{"compound": "aqueous cleavage of the Si-As bond of Si(OH)3-AsH2 (a cluster model of arsenic-doped silicon) by HF", "system": "3 additional explicit water molecules, 1 M etchant, associative mechanism", "method": "r2SCAN-D4/SMD//B3LYP-D4", "remark": "this method missed its lab check; in ωB97M-V/SMD it lies below a neighboring minimum, so is no barrier from that side", "ΔG‡ of TS3 (step with 2 H transfers) with respect to the separated reactants at 25 °C [kJ mol⁻¹]": 16.8}
{"compound": "H3O⁺-mediated hydrolysis of the Si–O bond of the SiO_xN_y model cluster Si(OSiH3)2(NH2)-OSiH3 in water", "system": "3 additional explicit water molecules, 1 M etchant, associative mechanism", "method": "ωB97M-V/C-PCM//B3LYP-D4", "remark": "this method missed its lab check; in ωB97M-V/SMD it lies below a neighboring minimum, so is no barrier from that side", "free energy of the H-transfer transition state TS3 relative to the isolated reactants at 25 °C [kJ mol⁻¹]": 15.1}
{"compound": "OH⁻-induced rupture of the Si–H bond of Si(OH)2F-H in aqueous media", "system": "3 additional explicit water molecules, 1 M etchant, associative mechanism", "method": "r2SCAN-D4/SMD//B3LYP-D4", "remark": "this method missed its lab check; in ωB97M-V/SMD it lies below a neighboring minimum, so is no barrier from that side", "free energy of the H-transfer transition state TS3 relative to the isolated reactants at 25 °C [kJ mol⁻¹]": -19.9}
{"compound": "wet-etch step in which aqueous H3O⁺ hydrolyzes the Si-C bond of a Si(OH)3-CH(SiH3)2 cluster representing SiC or SiCO", "system": "microsolvated by 3 additional H2O, c(etchant) = 1 mol/L, dissociative path", "method": "ωB97M-V/C-PCM//B3LYP-D4", "remark": "this method missed its lab check; no saddle was found, so a constrained structure stands in for it; probably too high, as the hydronium must stay beside the bond", "ΔG‡ for Si-O bond formation via TS3 measured from the separated reactants at 25 °C [kJ mol⁻¹]": 129.9}
{"compound": "the aqueous cleavage of the B-N bond of B(OH)2-NHBH2 (a cluster model of boron nitride) by water (helped by H3PO4)", "system": "3 further explicit waters, etchant at 1 mol/L, associative path", "method": "ωB97M-V/C-PCM//B3LYP-D4", "remark": "this method missed its lab check; in ωB97M-V/SMD it lies below a neighboring minimum, so is no barrier from that side", "ΔG(TS3, B–N cleavage) vs. separated reactants at 25 °C [kJ mol⁻¹]": 56.9}
{"compound": "the aqueous cleavage of the Si-O bond of SiH3-OSiH3 (a cluster model of hydrogen silsesquioxane) by HF", "system": "3 further explicit waters, etchant at 1 mol/L, associative path", "method": "ωB97M-V/SMD//B3LYP-D4", "remark": "this method missed its lab check; no saddle was found, so a constrained structure stands in for it", "ΔG(TS3, Si–O cleavage) vs. separated reactants at 25 °C [kJ mol⁻¹]": 26.1}
{"compound": "the aqueous cleavage of the Si-N bond of Si(NH2)F2-NH2 (a cluster model of silicon nitride) by F⁻", "system": "3 further explicit waters, etchant at 1 mol/L, associative path", "method": "ωB97M-V/C-PCM//B3LYP-D4", "remark": "this method missed its lab check; in ωB97M-V/SMD it lies below a neighboring minimum, so is no barrier from that side", "ΔG‡ of TS3 (step with 2 H transfers) with respect to the separated reactants at 25 °C [kJ mol⁻¹]": 22.6}
{"compound": "cleavage of the Ga–As bond by H3PO4 in water for the Ga(OH)2(H2O)-AsH2 cluster model of GaAs", "system": "no further explicit waters, etchant at 1 mol/L, a path on which the metal first binds the new group", "method": "r2SCAN-D4/SMD//B3LYP-D4", "remark": "this method missed its lab check; no saddle was found, so a constrained structure stands in for it; includes the metal's uptake of water; the metal may hold too few waters", "ΔG(TS3, Ga–As cleavage) vs. separated reactants at 25 °C [kJ mol⁻¹]": -10.1}
{"compound": "cleavage of the Si–Si bond in the Si cluster model Si(SiH3)F2-SiH3 by NH3 in water", "system": "3 additional explicit water molecules, 1 M etchant, associative mechanism", "method": "ωB97M-V/C-PCM//B3LYP-D4", "remark": "this method missed its lab check; in ωB97M-V/SMD it lies below a neighboring minimum, so is no barrier from that side", "ΔG‡ of TS3 (step with 2 H transfers) with respect to the separated reactants at 25 °C [kJ mol⁻¹]": 87.1}
{"compound": "cleavage of the Si–Si bond in the Si cluster model SiH2F-SiH3 by aqueous OH⁻", "system": "3 additional explicit water molecules, 1 M etchant, associative mechanism", "method": "ωB97M-V/C-PCM//B3LYP-D4", "remark": "this method missed its lab check; in ωB97M-V/SMD it lies below a neighboring minimum, so is no barrier from that side", "free energy of the H-transfer transition state TS3 relative to the isolated reactants at 25 °C [kJ mol⁻¹]": -17.9}
{"compound": "cleavage of the Ga–As bond by HF in water for the GaCl2(H2O)-AsH2 cluster model of GaAs", "system": "with 3 extra explicit water molecules and 1 M etchant, route where the new group first attaches to the metal", "method": "r2SCAN-D4/SMD//B3LYP-D4", "remark": "this method missed its lab check; in ωB97M-V/SMD it lies below a neighboring minimum, so is no barrier from that side; includes the metal's uptake of water; the metal may hold too few waters", "ΔG(TS3, Ga–As cleavage) vs. separated reactants at 25 °C [kJ mol⁻¹]": 5.6}
{"compound": "scission of the Si-N bond of SiF3-NHSiH3 (a Si3N4 model cluster) by OH⁻ in aqueous solution", "system": "3 additional explicit water molecules, 1 M etchant, associative mechanism", "method": "LC-ωPBE-D3(BJ)/SMD//B3LYP-D4", "remark": "this method missed its lab check; in ωB97M-V/SMD it lies below a neighboring minimum, so is no barrier from that side", "free energy of the H-transfer transition state TS3 relative to the isolated reactants at 25 °C [kJ mol⁻¹]": -22.8}
{"compound": "Ge–O bond cleavage in GeF3-OSiH3 (a cluster model of SiGe oxide) by H3PO4 in aqueous solution", "system": "3 additional explicit water molecules, 1 M etchant, associative mechanism", "method": "ωB97M-V/C-PCM//B3LYP-D4", "remark": "this method missed its lab check; in ωB97M-V/SMD it lies below a neighboring minimum, so is no barrier from that side", "free energy of the H-transfer transition state TS3 relative to the isolated reactants at 25 °C [kJ mol⁻¹]": -42.2}
{"compound": "the aqueous cleavage of the Si-N bond of Si(NH2)3-NHSi(OH)3 (a cluster model of silicon nitride) by H3PO4", "system": "3 further explicit waters, etchant at 1 mol/L, associative path", "method": "LC-ωPBE-D3(BJ)/SMD//B3LYP-D4", "remark": "this method missed its lab check; in ωB97M-V/SMD it lies below a neighboring minimum, so is no barrier from that side", "free energy of the H-transfer transition state TS3 relative to the isolated reactants at 25 °C [kJ mol⁻¹]": -57.4}
{"compound": "combined attack of HF and H3O⁺ on a Si(OH)3-NHBH2 cluster representing SiBN with Si–N bond rupture in aqueous medium", "system": "associative route in 1 M pre-associated etchant with 3 extra explicit solvent waters", "method": "PBE0-D3(BJ)/SMD//B3LYP-D4", "remark": "this method missed its lab check; in ωB97M-V/SMD it lies below a neighboring minimum, so is no barrier from that side", "free energy of the H-transfer transition state TS3 relative to the isolated reactants at 25 °C [kJ mol⁻¹]": 55.5, "Gibbs free energy of the fourth transition state (Si-N bond cleavage) relative to the separated reactants at 25 °C [kJ mol⁻¹]": 25.6}
{"compound": "H3PO4 attack on the germanium model cluster Ge(GeH3)(OH)2-GeH3 with Ge–Ge bond rupture in aqueous solution", "system": "3 additional explicit water molecules, 1 M etchant, associative mechanism", "method": "ωB97M-V/SMD//B3LYP-D4", "remark": "this method missed its lab check; in ωB97M-V/SMD it lies below a neighboring minimum, so is no barrier from that side", "ΔG‡ of TS3 (step with 2 H transfers) with respect to the separated reactants at 25 °C [kJ mol⁻¹]": 118.5}
{"compound": "the aqueous cleavage of the B-N bond of B(OH)2-NHBH2 (a cluster model of boron nitride) by acid hydrolysis with H3O⁺", "system": "3 further explicit waters, etchant at 1 mol/L, associative path", "method": "PBE0-D3(BJ)/SMD//B3LYP-D4", "remark": "this method missed its lab check; in ωB97M-V/SMD it lies below a neighboring minimum, so is no barrier from that side; probably too high, as the hydronium must stay beside the bond", "ΔG(TS3, B–N cleavage + H transfer) vs. separated reactants at 25 °C [kJ mol⁻¹]": 68.9}
{"compound": "aqueous cleavage of the Ga-O bond of Ga(OH)2(H2O)-OIn(OH)2(H2O) (a cluster model of an oxide of In, Ga, Zn or Sn, such as IGZO or ITO) by HF2⁻", "system": "with 3 extra explicit water molecules and 1 M etchant, route where the new group first attaches to the metal", "method": "LC-ωPBE-D3(BJ)/SMD//B3LYP-D4", "remark": "this method missed its lab check; no saddle was found, so a constrained structure stands in for it; includes the metal's uptake of water; the metal may hold too few waters; forms with a further bridge, which can be much lower, were left out", "ΔG(TS3, Ga–O cleavage) vs. separated reactants at 25 °C [kJ mol⁻¹]": -26.2}
{"compound": "Si-O bond breaking by H3PO4(aq) in a cluster model of HSQ (SiH2(OSiH3)-OSiH3)", "system": "3 additional explicit water molecules, 1 M etchant, associative mechanism", "method": "r2SCAN-D4/SMD//B3LYP-D4", "remark": "this method missed its lab check; in ωB97M-V/SMD it lies below a neighboring minimum, so is no barrier from that side", "ΔG(TS3, Si–O cleavage) vs. separated reactants at 25 °C [kJ mol⁻¹]": 55.5}
{"compound": "hydrolytic cleavage by liquid water of the Si–N bond in Si(OSiH3)3-NHSiH3 (a molecular model of SiO_xN_y)", "system": "in neat water with 3 additional explicit waters, associative route", "method": "PBE0-D3(BJ)/SMD//B3LYP-D4", "remark": "this method missed its lab check; in ωB97M-V/SMD it lies below a neighboring minimum, so is no barrier from that side", "free energy of the H-transfer transition state TS3 relative to the isolated reactants at 25 °C [kJ mol⁻¹]": 70.6}
{"compound": "aqueous cleavage of the Si-N bond of Si(OH)2-NH in the ring Si(OH)2NH(SiH2NH)2 (a cluster model of silicon nitride) by HF with H3O⁺", "system": "associative route in 1 M pre-associated etchant with 3 extra explicit solvent waters", "method": "r2SCAN-D4/SMD//B3LYP-D4", "remark": "this method missed its lab check; no saddle was found, so a constrained structure stands in for it", "ΔG(TS3, Si–N cleavage) vs. separated reactants at 25 °C [kJ mol⁻¹]": -20.2}
{"compound": "aqueous cleavage of the Si-N bond of Si(NH2)2(OH)-NHSiH3 (a cluster model of silicon nitride) by water (helped by NH4⁺)", "system": "3 additional explicit water molecules, 1 M etchant, associative mechanism", "method": "PBE0-D3(BJ)/SMD//B3LYP-D4", "remark": "this method missed its lab check; in ωB97M-V/SMD it lies below a neighboring minimum, so is no barrier from that side", "free energy of the H-transfer transition state TS3 relative to the isolated reactants at 25 °C [kJ mol⁻¹]": -3.8}
{"compound": "the aqueous cleavage of the Si-O bond of Si(OSiH3)2Cl-OSiH3 (a cluster model of SiO2) by water", "system": "3 further explicit waters, in pure water, associative path", "method": "r2SCAN-D4/SMD//B3LYP-D4", "remark": "this method missed its lab check; in ωB97M-V/SMD it lies below a neighboring minimum, so is no barrier from that side", "free energy of the H-transfer transition state TS3 relative to the isolated reactants at 25 °C [kJ mol⁻¹]": 49.4}
{"compound": "aqueous cleavage of the Si-Si bond of SiH(OH)-SiH2 in the ring SiH(OH)(SiH2)3 (a cluster model of amorphous silicon) by HF", "system": "3 additional explicit water molecules, 1 M etchant, associative mechanism", "method": "DLPNO-CCSD(T)/CBS//B3LYP-D4 plus ωB97M-V/SMD solvation", "remark": "this method missed its lab check; in ωB97M-V/SMD it lies below a neighboring minimum, so is no barrier from that side", "free energy of the H-transfer transition state TS3 relative to the isolated reactants at 25 °C [kJ mol⁻¹]": 21.4}
{"compound": "Ge-O bond breaking by acid hydrolysis (H3O⁺, aqueous) in the Ge(OH)F2-OGe(OH)3 cluster model of GeO2", "system": "3 additional explicit water molecules, 1 M etchant, associative mechanism", "method": "PBE0-D3(BJ)/SMD//B3LYP-D4", "remark": "this method missed its lab check; in ωB97M-V/SMD it lies below a neighboring minimum, so is no barrier from that side; probably too high, as the hydronium must stay beside the bond", "free energy of the H-transfer transition state TS3 relative to the isolated reactants at 25 °C [kJ mol⁻¹]": 22.5}
{"compound": "the aqueous cleavage of the Si-N bond of SiH(OH)2-NHSiH3 (a cluster model of silicon nitride) by F⁻", "system": "3 further explicit waters, etchant at 1 mol/L, associative path", "method": "LC-ωPBE-D3(BJ)/SMD//B3LYP-D4", "remark": "this method missed its lab check; in ωB97M-V/SMD it lies below a neighboring minimum, so is no barrier from that side", "ΔG(TS3, Si–N cleavage + H transfer) vs. separated reactants at 25 °C [kJ mol⁻¹]": 56.7}
{"compound": "SiH2(OH)-Si(SiH3)(GeH3)2 + HF reaction in water (Si-Si cleavage, SiGe cluster model)", "system": "3 additional explicit water molecules, 1 M etchant, associative mechanism", "method": "LC-ωPBE-D3(BJ)/SMD//B3LYP-D4", "remark": "this method missed its lab check; in ωB97M-V/SMD it lies below a neighboring minimum, so is no barrier from that side", "free energy of the H-transfer transition state TS3 relative to the isolated reactants at 25 °C [kJ mol⁻¹]": 64.7}
{"compound": "scission of the Si-N bond of Si(NHSiH3)2F-NHSiH3 (a Si3N4 model cluster) by H2F3⁻ in aqueous solution", "system": "3 additional explicit water molecules, 1 M etchant, associative mechanism", "method": "r2SCAN-D4/SMD//B3LYP-D4", "remark": "this method missed its lab check", "ΔG(TS3, Si–N cleavage) vs. separated reactants at 25 °C [kJ mol⁻¹]": 6.4, "G(product complex) − G(separated reactants) at 25 °C [kJ mol⁻¹]": -63.8}
{"compound": "the aqueous cleavage of the Zr-N bond of Zr(OH)3-NHZr(OH)3 (a cluster model of the oxidised surface of a nitride of Zr) by HF2⁻", "system": "3 further explicit waters, etchant at 1 mol/L, a path on which the metal first binds the new group", "method": "r2SCAN-D4/SMD//B3LYP-D4", "remark": "this method missed its lab check; no saddle was found, so a constrained structure stands in for it; includes the metal's uptake of water; the metal may hold too few waters; forms with a further bridge, which can be much lower, were left out", "ΔG(TS3, Zr–N cleavage) vs. separated reactants at 25 °C [kJ mol⁻¹]": -142.6}
{"compound": "the aqueous cleavage of the Si-O bond of SiH2(SiH3)-OH (a cluster model of silicon) by HF", "system": "3 further explicit waters, etchant at 1 mol/L, associative path", "method": "PBE0-D3(BJ)/SMD//B3LYP-D4", "remark": "this method missed its lab check; no saddle was found, so a constrained structure stands in for it", "ΔG(TS3, Si–O cleavage) vs. separated reactants at 25 °C [kJ mol⁻¹]": 19.7}
{"compound": "aqueous cleavage of the Si-O bond of Si(OSiH3)F2-OSiH3 (a cluster model of SiO2) by water (helped by NH4⁺)", "system": "3 additional explicit water molecules, 1 M etchant, associative mechanism", "method": "PBE0-D3(BJ)/SMD//B3LYP-D4", "remark": "this method missed its lab check; in ωB97M-V/SMD it lies below a neighboring minimum, so is no barrier from that side", "free energy of the H-transfer transition state TS3 relative to the isolated reactants at 25 °C [kJ mol⁻¹]": 50.1}
{"compound": "ZrO2 etching by aqueous HF2⁻ plus NH4⁺ (cluster Zr(OH)3-OZr(OH)3, Zr-O bond broken)", "system": "reactants plus 3 explicit H2O, preformed etchant complex conc. 1 M, incoming group attaches to the metal first", "method": "ωB97M-V/SMD//B3LYP-D4", "remark": "this method missed its lab check; in ωB97M-V/SMD it lies below a neighboring minimum, so is no barrier from that side; includes the metal's uptake of water; the metal may hold too few waters; forms with a further bridge, which can be much lower, were left out", "ΔG‡ for Zr-F bond formation via TS3 measured from the separated reactants at 25 °C [kJ mol⁻¹]": -91.7, "Gibbs free energy of the fourth transition state (Zr-O bond cleavage) relative to the separated reactants at 25 °C [kJ mol⁻¹]": -106.8}